First-principles data

AuICl₄ (space group C2/c)
functional: r2SCAN+rVV10
energy above hull: 24 meV/atom
cohesive energy: 2.12 eV/atom
density: 4.19 g/cm³
formation energy with spin-orbit coupling: -0.378 eV/atom